First-principles data

MoP (P-6m2), unsupported (10-10) film with a thickness of 0.84 nm, made, [0001] transport at 300 K, asymmetrically terminated film of 6 atomic planes, P-terminated top side decorated with ordered Cl adatoms at an areal density of 9.7 nm⁻², using atomic-sphere projection weights / r2SCAN (remark: the adsorbed atoms are so close that they probably repel and overlap) / ballistic conductance projected onto layer 3 from the top (P), normalised to the total: 2.0 %
amorphous indium gallium zinc oxide with an atomic ratio of In:Ga:Zn = 2:3:1, O atom (bonded to 2 In and 2 Zn; 3.25 Å from the defect) at an O vacancy (charge 0; the missing O was bonded to 2 Ga and 1 Zn; nearest metals Ga at 1.6 Å, Ga at 1.7 Å, Zn at 2.7 Å, Ga at 3.4 Å and Zn at 3.5 Å) / LAK on r²SCAN geometries (remark: such values missed their lab check; a learned potential made the glass) / ¹⁷O quadrupole coupling constant (C_Q): -2.35 MHz
amorphous In-Ga oxide (In:Ga = 2:1), O atom (bonded to 2 In and 1 Ga at 1.83 to 2.20 Å), defect-free, quenched sample 3 / r2SCAN (remark: such values missed their lab check; a learned potential made the glass; the sign means little, as η is near 1) / ¹⁷O quadrupole coupling constant (C_Q): -4.44 MHz / quadrupolar asymmetry: 0.92
antipolar orthorhombic (Pbca) Hf0.5Zr0.5O2 with Y on 6.25% of the cation sites and H on 3.12% of the anion sites, stress-free, one quasi-random Hf15Zr15Y2O62H2 cell / r²SCAN+rVV10 (remark: not checked against measurements) / energy relative to the polar orthorhombic Pca2_1 phase: -12.7 meV per formula unit
monoclinic HfO2, La_Hf-Cu_i associate, overall spin moment 1 μB when the defect charge is +1, 0 μB when it is 0 / HSE06 (remark: such energies were too low in their lab check) / classical (Franck-Condon) emission energy for radiative electron capture at charge +1: 1.62 eV / optical ionization energy (vertical) for electron detrapping from charge 0: 4.88 eV
Ca- and W-codoped o-ZrO2 (Pca2₁), Ca at 3.12% and W at 3.12% of the cation sublattice, zero stress, single Zr30CaWO64 SQS, single domain, axis 1 ∥ long axis, axis 3 ∥ P (fluorite reference) / r²SCAN+rVV10 (remark: not checked against measurements) / elastic stiffness coefficient c44 (Voigt notation): 85 GPa / elastic stiffness coefficient c55 (Voigt notation): 84 GPa / elastic stiffness coefficient c66 (Voigt notation): 121 GPa
AlH(CH3)2* → AlH(CH3)* + CH3* on Cp-precovered (3.0 nm⁻²) Al/Sc-terminated Al3Sc(111), cell cross-section 2.03 nm^2 / harmonic transition-state theory on RPBE//rev-vdW-DF2 (remark: the surface itself rearranges; may include a further rebuilding of the surface) / log₁₀ of the forward rate constant k_f (s⁻¹) at 200 °C: 1.6 / log₁₀ of the forward rate constant k_f (s⁻¹) at 300 °C: 3.4 / log₁₀ of the forward rate constant k_f (s⁻¹) at 400 °C: 4.7 / log10 of the site-normalized backward rate constant in s⁻¹ at unit coverages, 300 °C: 3.3 / log10 of the reactive uptake coefficient at 300 °C, excluding site blocking by the layer: -12.8
AlAs (110) surface, otherwise clean, reaction H2(g) + CH3* → H* + CH4(g) (exchange with a surface group; the molecule's H atom bonds to the surface group's C atom, and the rest of the molecule stays on the surface) at a surface Al atom, neighbouring As site occupied by H, cell area 1.36 nm² / r²SCAN+rVV10 (remark: not checked against measurements) / ΔE_ads before reaction (negative if bound): -0.12 eV / reaction energy ΔE, separated reactants → separated products: 0.15 eV / E(adsorbed products) − E(separated reactants), before desorption: -0.11 eV / energy of desorption of the gaseous product: 0.26 eV
gaseous WCl3(NH2), name: amidotrichlorotungsten / G0W0@ωB97X-D3(BJ)//ωB97X-D3(BJ) (remark: not checked against measurements) / binding energy of occupied level 13, counted from the highest, with levels of like energy grouped: 13.8 eV / binding energy of occupied level 14, counted from the highest, with levels of like energy grouped: 14.0 eV / binding energy of occupied level 15, counted from the highest, with levels of like energy grouped: 15.2 eV / binding energy of occupied level 16, counted from the highest, with levels of like energy grouped: 17.7 eV / binding energy of occupied level 17, counted from the highest, with levels of like energy grouped: 24.6 eV / binding energy of occupied level 18, counted from the highest, with levels of like energy grouped: 24.9 eV
bixbyite In2O3, Hg_In center, indium site having 6 oxygen neighbours, mean distance 2.19 Å, excess of spin-up over spin-down worth 1 μB at charge 0 and 0 μB at charge -1 / HISS (remark: such barriers missed their lab check, and real ones can be far lower) / classical electron capture barrier at charge 0 from the configuration coordinate diagram: 0.08 eV / Marcus barrier for electron capture in charge state 0: 0.13 eV
bare Ti(0001), O atom (in C2H5O; bonded to C, and to 3 Ti of the surface) of reacted EtOH (split into C2H5O (on Ti) and H (on Ti)), coverage 0.84 per nm² / r²SCAN+rVV10 (remark: other products may be lower) / r(O-C): 1.45 Å / minimum O–Ti bond distance to the substrate: 1.99 Å / longest O–Ti(surf) bond length: 2.14 Å / vertical distance above the highest heavy atom of the adsorbate-free surface: 1.3 Å
capacitor stack at 0 V (film: wurtzite Zn0.67Mg0.33O (0001), both electrodes: N-terminated MoN (0001)), abrupt-interface single-domain slab with 8 cation planes, minority cations forming ordered zigzag chains, film lattice imposed in plane on NiAs-type MoN / r²SCAN+rVV10 (remark: not checked against measurements) / min. principal electrode strain for lattice matching to the film (tensile > 0): -1.7 % / maximum principal strain of the electrode matched to the film (tensile positive): -1.7 %
NiSi (Pnma), randomly placed Zn atoms on Si sites, 3.1 per 100 lattice sites, or 6% of the Si sites / PBEsol / closest Zn···Zn contact: 2.59 Å / minimum interatomic distance r_min for Zn-Si pairs: 2.55 Å / minimum interatomic distance r_min for Zn-Ni pairs: 2.35 Å / closest Si···Si contact: 2.57 Å / minimum interatomic distance r_min for Si-Ni pairs: 2.20 Å / closest Ni···Ni contact: 2.49 Å
second intermediate on the aqueous F⁻ pathway for breaking the Si-Ge bond of the Si(OH)3-Ge(GeH3)3 cluster representing SiGe, 3 further explicit waters, etchant at 1 mol/L, associative path; at this point: with the bond broken and a new group on the center / B3LYP-D4/C-PCM / Si–Ge_LG distance (LG: leaving group): 4.210 Å / d(Si–F) of the new bond: 1.610 Å / angle of the new bond relative to the bond to the leaving group: 101 deg
pristine Rh(111), Cl atom (bonded to Ta, and to 2 Rh of the surface; one of 2 alike) of intact adsorbed TaCl5, areal coverage of 1.01 per square nanometer / RPBE ΔSCF on r²SCAN+rVV10 geometries (remark: not checked against measurements) / ΔE_B(Cl 2p3/2) + Φ(adsorbate-free surface), relative to the average over 5 Cl bonded to Ta in gaseous TaCl5: -2.13 eV
B1 PbSe, Ag_Pb center, best-case growth conditions for incorporation, μ_Ag = -0.16 eV and μ_Pb = -1.29 eV with the elemental standard states as zero / r²SCAN+rVV10 with HSE06 band edges + a hydrogenic model with r²SCAN's band mass (remark: not checked against measurements) / energy of formation for net charge 0 with the electron chemical potential at the VBM: 0.40 eV
amorphous indium gallium zinc oxide with an atomic ratio of In:Ga:Zn = 3:2:1, In atom (neighbours O at 2.08, 2.11, 2.13 and 2.18 Å; H at 1.84 Å; nearest metal Zn at 3.27 Å; 1.84 Å from the defect) at an O vacancy holding one H (charge -1; as H on metal; the missing O was bonded to 4 In; nearest metals In at 1.9 Å, In at 2.1 Å, In at 2.4 Å, In at 2.9 Å and Ga at 3.5 Å) / r2SCAN (remark: not checked against measurements; a learned potential made the glass; it may ionize in a larger cell; metals trap two of the electrons, and in HSE06 such forms are almost never as stable as charge +1; without the cell's charged background, about 0.2 eV higher per unit of positive charge; with the core hole its sign may differ) / initial-state In 1s core-level shift (CLS) from the mean In binding energy in the defect-free film: 0.04 eV / initial-state In 1s core-level binding energy shift relative to the same atom in the defect-free structure: 0.17 eV
hexagonal La2O3, Al_La-v_O associate, charge -1, spin 1/2, on the O site with 4 La at a mean 2.39 Å, about Cs symmetry, nucleus: La with 7 O at 2.33 to 2.73 Å, 3.85 Å from the atom with the most spin, mean of 2 alike / r²SCAN on HSE06 geometries / spin-up minus spin-down electron count in the atom's Voronoi cell: 0.007 electrons
Ru2Al3 (I4/mmm), Ge on Al's site, the lowest of the inequivalent sites, rich limits set by the pure elements or spontaneous vacancies, ignoring other compounds / r2SCAN (remark: not checked against measurements) / dissolution energy of Ge from bulk Ge (Ru-rich): -0.64 eV / dissolution energy of Ge from bulk Ge (Al-rich): 0.63 eV
HfSiO4 (I41/amd), F on O's site next to Si on Hf's site, in its lowest form at each charge / HSE06 (remark: the supercell may bias an open shell's anisotropy; it may have changed its form; not checked against measurements) / ΔE_form (-2% biaxial strain, (001) plane, q = 0): -172 meV
amorphous GaZnO_x (Ga/Zn = 5/1), O atom (bonded to 3 Ga at 1.84 to 1.99 Å), defect-free, melt-quenched sample 7 / r2SCAN (remark: such values missed their lab check; a learned potential made the glass) / ¹⁷O quadrupole coupling constant (C_Q): 5.19 MHz / quadrupolar asymmetry: 0.14
OH-terminated amorphous SiO2 (4.1 OH nm⁻²), band of the symmetric Si-O stretch of O bonded to C and Si (mixed with the symmetric Si-O stretch of O bonded to two Si; one mode per cell) at the reacting site after the step O-H* + SiPh(OMe)3 → O-SiPh(OMe)2* + MeOH, supercell cross-section 1.5 nm² / r²SCAN+rVV10 (remark: not checked against measurements; one small patch, and a learned potential made the glass; the product may have lower forms) / surface-normal component of the infrared intensity per cell: 0.4 km/mol
the aqueous reaction HOCl + GeH(GeH3)3 → HCl + Ge(OH)(GeH3)3, undissociated molecules at 1 mol/L in pure water, no explicit solvent / ωB97M-V/SMD//B3LYP-D4 (remark: checked against only a few measurements) / free-energy change ΔG from reactants to products at 25 °C: -263.5 kJ mol⁻¹ / Δ_rE (electronic): -268.5 kJ mol⁻¹
Si–N bond cleavage by aqueous NH2O⁻ in the silicon nitride cluster model Si(NH2)3-N(SiH3)2, associative pathway, 3 additional explicit waters, etchant concentration 1 mol/L / LC-ωPBE-D3(BJ)/SMD//B3LYP-D4 (remark: this method missed its lab check; no saddle was found, so a constrained structure stands in for it) / free energy of the Si–O bond-forming transition state TS1 relative to the isolated reactants at 25 °C: 47.6 kJ mol⁻¹
W(001)/orthorhombic Hf0.5Zr0.5O2/W(001) stack with 6.0 extra O atoms per nm², Hf atom (bonded to 6 O at 2.01 to 2.20 Å and 1 H at 2.30 Å; bonded to the added H; 3.0 Å into the orthorhombic Hf0.5Zr0.5O2 from the electrode's outer plane that the polarization points away from) at interstitial H (0.9 Å outside the electrode's outer plane that the polarization points away from) in a stack / LAK ΔSCF on r²SCAN geometries (remark: atoms' shifts narrowly missed their lab check; one small model of the interface; the stack has a lower, rebuilt form; the frozen core made Hf's shifts 21% too large in test molecules) / Hf 4f CLS vs. the same atom with the defect absent: -0.02 eV
ZrC (Fm-3m), Ni on C's site / RPBE on r²SCAN geometries (remark: not checked against measurements) / heat of solution of nickel (references: bulk Ni, diamond-phase carbon): 2.90 eV
HfF4 (100) surface, ligand transfer F* + HI → I* + HF, which hands I to a top Hf atom (originally bonded to 6 F), 1.52 nm^2 surface supercell / r²SCAN+rVV10 / new iodine–hafnium bond length in the product: 2.68 Å
BiSbTe3 (P2/m), Si_Sb center, ordered alloy, chemical potentials referenced to the elemental phases / HSE06 (remark: an unsure finite-size correction; not checked against measurements) / defect formation energy at mid-gap: 0.75 eV / stable charge state q at midgap E_F: -1 e / energy of formation for net charge +1 with the electron chemical potential at the VBM: 0.71 eV / energy of formation for net charge -1 with the electron chemical potential at the VBM: 1.07 eV
As dangling bond (backed by two Ga and one As) with O in place of the As near the interface of Al2O3 on As-terminated GaAs(001), in GaAs, 1.2 Å from the lower As-terminated GaAs(001)/Al2O3 interface (no. 2) / HISS (remark: one site in one model; a nearby site is lower; a lower state of another sort isn't counted; includes a wider rearrangement of the stack; the same calculation in HSE06 missed its lab check) / E_t − E_v (0/-1), GaAs: 0.71 eV
the aqueous cleavage of the Ge-Ge bond of Ge(GeH3)(OH)2-GeH3 (a cluster model of germanium) by OH⁻, 2 further explicit waters, etchant at 1 mol/L, associative path / ωB97M-V/C-PCM//B3LYP-D4 (remark: this method missed its lab check) / ΔG of the reactant complex vs. separated reactants (25 °C): -9.6 kJ mol⁻¹ / free energy of the Ge–O bond-forming transition state TS1 relative to the isolated reactants at 25 °C: 15.9 kJ mol⁻¹ / relative free energy ΔG of the adduct IM1 at 25 °C (separated reactants taken as zero): 0.7 kJ mol⁻¹ / Gibbs free energy ΔG at 25 °C of the second transition state, in which the Ge–Ge bond breaks, referenced to infinitely separated reactants: 19.4 kJ mol⁻¹ / relative Gibbs energy ΔG of INT2 (bond cleaved, incoming group bound to the central atom, 25 °C, separated reactants as zero): 20.4 kJ mol⁻¹ / free energy of the H-transfer transition state TS3 relative to the isolated reactants at 25 °C: 41.3 kJ mol⁻¹
Re/MgO(100) (single adatom, bare surface) / r²SCAN+rVV10 / nearest-neighbour distance to O at the preferred adsorption site: 1.89 Å / adatom z coordinate at its ground-state site, with the clean surface's topmost atom at z = 0: 1.95 Å / net atomic charge from Bader analysis at the most stable site: -0.27 e / magnitude of the adatom's Hirshfeld magnetic moment (spin only) at the lowest-energy site: 2.78 μ_B
surface reaction HCOOH(ads) → HCO(ads) + OH(ads) on CH2CHCH2-covered Mo(321) (2.7 CH2CHCH2 per nm²), cell cross-section 1.11 nm^2 / harmonic transition-state theory on RPBE//rev-vdW-DF2 / log₁₀ of the forward rate constant k_f (s⁻¹) at 200 °C: 9.5 / log₁₀ of the forward rate constant k_f (s⁻¹) at 300 °C: 10.1 / log₁₀ of the forward rate constant k_f (s⁻¹) at 400 °C: 10.6 / log10 of the site-normalized backward rate constant in s⁻¹ at unit coverages, 300 °C: -1.2